First-principles data

r2SCAN molecular dynamics predicts that one impact of a neutral 75 eV Ar atom on Si(100)-(2×1), with one Cl on each dimer atom (incident along the normal, aimed at a point 0.1 Å from the highest Si atom, on a line that passes 0.75 Å from Cl 1.9 Å above the top and 0.10 Å from Si at the top, slab at 0 K, depths below the host's highest atom, negative above it) (remark: one trajectory, not a mean) has an Ek(projectile) at t = 0.7 fs of 75.01 eV, an Ek(projectile) at t = 4.1 fs of 74.93 eV, an Ek(projectile) at t = 7.5 fs of 73.90 eV, an Ek(projectile) at t = 11 fs of 67.54 eV, an Ek(projectile) at t = 14.8 fs of 47.07 eV and an Ek(projectile) at t = 15.7 fs of 41.59 eV. r2SCAN molecular dynamics gives one impact of a neutral 50 eV Ar atom on uncovered Mo(110) substrate (impact at 55° to the surface normal on a slab at 0 K, incoming line at perpendicular distances of 1.28 and 1.59 Å from two uppermost Mo atoms, depth positive below the highest host atom and negative above) (remark: one trajectory, not a mean) an Ek(projectile) at t = 104.7 fs of 42.09 eV. r2SCAN molecular dynamics gives one impact of a neutral 25 eV Ar atom on β-Si3N4(0001) with 6.0 NH2 and 6.0 NH per nm², following addition of 5.3 HCl per nm² (incident along the normal, on a line that passes 1.56 Å from Cl 2.5 Å above the top and 0.60 Å from H 0.7 Å above the top, slab at 0 K, depths below the host's highest atom, negative above it) (remark: one trajectory, not a mean) an Ek(projectile) at t = 39 fs of 17.95 eV, an Ek(projectile) at t = 46 fs of 15.89 eV, an Ek(projectile) at t = 71 fs of 5.43 eV, an Ek(projectile) at t = 72.4 fs of 4.58 eV, an Ek(projectile) at t = 206.8 fs of 0.87 eV and an Ek(projectile) at t = 329 fs of 1.35 eV. r2SCAN molecular dynamics gives one impact of a neutral 25 eV O atom on bare monoclinic HfO2(-111) (incident along the normal, on a line that passes 0.80 Å from O 1.2 Å below the top and 1.59 Å from Hf 1.2 Å below the top, slab at 0 K, depths below the host's highest atom, negative above it) (remark: one trajectory, not a mean) an Ek(projectile) at t = 0.5 fs of 25.08 eV, an Ek(projectile) at t = 4.1 fs of 25.20 eV, an Ek(projectile) at t = 7.7 fs of 25.40 eV, an Ek(projectile) at t = 11.3 fs of 25.46 eV, an Ek(projectile) at t = 15 fs of 25.16 eV and an Ek(projectile) at t = 18.7 fs of 17.04 eV.